First-principles data

Compound & Space group & Case & Functional & Remark & Base-10 logarithm of the number of vacancies per host atom needed to bind half of the carbon atoms at 100 °C & Base-10 logarithm of the number of vacancies per host atom needed to bind half of the carbon atoms at 400 °C & Base-10 logarithm of the number of vacancies per host atom needed to bind half of the carbon atoms at 800 °C \\
\hline
ZrB2 & No. 191 & bound C–vacancy pair, with the vacancy on the Zr site, & RPBE on rescaled r2SCAN geometries & not checked against measurements & -17.7 & -10.5 & -7.2 \\
Pd2Si & No. 189 & bound C–vacancy pair, with the vacancy on the Si site,, energetically preferred site on the Si sublattice & r2SCAN+rVV10 on rescaled r2SCAN geometries & not checked against measurements & -11.6 & -7.0 & -5.0 \\
W & No. 223 & C–vacancy complex, energetically preferred site on the W sublattice & PBEsol on rescaled r2SCAN geometries & not checked against measurements & -26.1 & -14.4 & -9.0 \\
Ti5Si3 & No. 193 & bound C–vacancy pair, with the vacancy on the Si site, & PBEsol on rescaled r2SCAN geometries & not checked against measurements & -4.4 & -3.0 & -2.3 \\
TiB2 & No. 191 & bound C–vacancy pair, with the vacancy on the Ti site, & PBEsol on rescaled r2SCAN geometries & not checked against measurements & -54.1 & -30.4 & -19.4 \\
Ta2N & P-31m & C trapped at a vacancy of Ta & r2SCAN+rVV10 on rescaled r2SCAN geometries & not checked against measurements; the lowest interstitial has a host atom off its site, which may take a high barrier to reach; in the undisturbed crystal it would dissolve less, bind to vacancies more strongly and perhaps move faster & -2.8 & -1.6 & -1.1 \\